Calculated properties

[optB88-vdW//r2SCAN+rVV10] pristine W(110), reaction C7H18NSi* → CH2* + C6H16NSi* at a full inhibitor layer of (diethylamino)trimethylsilane (bound by SiMe3(NEt2) → SiC7H18N* + ½ H2; 2.0 per nm²), 1.48 nm² cell (remark: r2SCAN+rVV10 missed its lab check on layers' densities and losses; the products may lie far above their lowest places): reaction energy with products adsorbed = -0.42 eV
[transition-state theory on r2SCAN+rVV10] amorphous HfO2 with 6.7 OH per nm², reaction O-H* + GaMe3 → O-GaMe2* + CH4 (GaMe3 = trimethylgallium) at a full inhibitor layer of butanethiol (bound by BuSH + OH* → C4H9S* + H2O; 3.3 per nm²), 1.19 nm² cell, gas at 10 Pa (remark: not checked against measurements; one patch of a glass that a learned potential made; with estimated vibrations): common logarithm of the net per-site reaction rate in s⁻¹ at 150 °C, competition from other reactions ignored = -3.7, common logarithm of the net per-site reaction rate in s⁻¹ at 250 °C, competition from other reactions ignored = -3.5, common logarithm of the net per-site reaction rate in s⁻¹ at 350 °C, competition from other reactions ignored = -3.4
[optB88-vdW//r2SCAN+rVV10] TiN(111), with a full layer of O in the places of the next N, and H on one O in three, carrying the product of O-H* + MoF6 → O-MoF5* + HF, reaction MoF5* + H2 → MoHF4* + HF, 0.93 nm² cell (remark: not checked against measurements): Ea from the adsorbed state = 1.61 eV, ΔETS (vs. separated reactants) = 1.48 eV, final-state energy with products adsorbed, relative to reactants at infinite separation = 1.06 eV, reaction energy between isolated reactants and isolated products = 1.16 eV, by-product desorption energy = 0.10 eV
[rev-vdW-DF2//r2SCAN+rVV10] pristine Cu(111), dimethylbis(methylcyclopentadienyl)hafnium adsorbed on a full inhibitor layer of butanethiol (bound by BuSH → C4H9S* + ½ H2; 6.1 per nm²), 1.48 nm² cell (remark: not checked against measurements): molecular adsorption energy (negative if bound) = -0.45 eV
[optB88-vdW//r2SCAN+rVV10] amorphous SiO₂ surface with an OH density of 4.1 nm⁻², reaction O-H* + MoO2Cl2 → O-MoO2Cl* + HCl at a full inhibitor layer of (dimethylamino)dimethyl(3,3,3-trifluoropropyl)silane (bound by SiMe2(C2H4CF3)(NMe2) + H* → SiC5H10F3* + C2H7N; 2.1 per nm²), 1.45 nm² cell (remark: not checked against measurements; one patch of a glass that a learned potential made; the slab has a lower form): final-state energy with products adsorbed, relative to reactants at infinite separation = 0.04 eV, reaction energy between isolated reactants and isolated products = 0.39 eV
[transition-state theory on r2SCAN+rVV10] pristine Ru(0001), reaction TiCl4 → TiCl3* + Cl* at a full inhibitor layer of bis(dimethylamino)dimethylsilane (bound by SiMe2(NMe2)2 → SiC6H17N2* + ½ H2; 1.9 per nm²), 1.57 nm² cell, gas at 10 Pa (remark: not checked against measurements; from a constrained structure, not a true saddle; the adsorbed precursor is ionized, so this holds only at about one per cell; the inhibitors move aside, over an unknown barrier; the rate leaves out the wait in a deeper state, so may be far too fast; the top may be a constrained point on the way into the layer; with estimated vibrations): log₁₀ of the Arrhenius prefactor for the surface reaction starting from the adsorbed state, in s⁻¹, at 250 °C = 12.1, log10 of the first-order rate constant for reaction of the adsorbed species, in s⁻¹, at 250 °C = 11.9